Calculated properties

c-BN:Si (F-43m) with Si_N on 1.56% of N sites, 1.3×10²¹ cm⁻³, non-SOC calculation, ordered array of charge-neutral dopants, undoped r2SCAN cell parameters, dopant point group 3m
functional: TASK on r²SCAN geometries
remark: not checked against measurements; another form is close in energy, and other methods may prefer it
computed mean energy of the second-lowest minority-spin impurity band in the gap above the valence band edge: 2.81 eV
computed lower edge of the second-lowest minority-spin impurity band in the band gap relative to the VBM: 2.55 eV
computed maximum energy of the second-lowest minority-spin in-gap impurity band above the VBM: 3.03 eV
electron occupancy of the next-to-lowest minority-spin impurity band in the gap: 0.0 %
localization on Si of the next-to-lowest minority-spin impurity band in the gap: 27 %
proportion of the second-lowest in-gap impurity band localised on the neighbours of Si (minority spin): 32 %

c-BN:Cd (F-43m) with Cd_B on 3.12% of B sites, 2.7×10²¹ cm⁻³, periodic dopants in the neutral charge state, lattice vectors of the r2SCAN-relaxed undoped host, spin-orbit effects omitted
functional: HSE06 on r²SCAN geometries
remark: not checked against measurements; the valence band edge is ill-defined
computed mean energy of the second-lowest minority-spin impurity band in the gap above the valence band edge: 0.97 eV
computed lower edge of the second-lowest minority-spin impurity band in the band gap relative to the VBM: 0.86 eV
computed maximum energy of the second-lowest minority-spin in-gap impurity band above the VBM: 1.10 eV
electron occupancy of the next-to-lowest minority-spin impurity band in the gap: 52 %
localization on Cd of the next-to-lowest minority-spin impurity band in the gap: 20 %
proportion of the second-lowest in-gap impurity band localised on the neighbours of Cd (minority spin): 43 %